Calculated properties

Compound & Method & Remark & Energy change of the surface reaction, each species adsorbed on its own [eV] \\
\hline
the reaction Ru(CH2C(CH)CH2)* → Ru* + CH2C(CH)CH2* on Ru/Si-terminated CsCl-type RuSi(110) & r2SCAN+rVV10//rev-vdW-DF2 & this method puts whole depositions too far uphill & 1.02 \\